Within DFT (PBE), the (001) surface of MgCuAl2 (Cmcm) (14.1 Å film) (remark: doubtful: it includes the strain energy of another functional's geometry) is found to have an E_surf of 1.37 J m-2.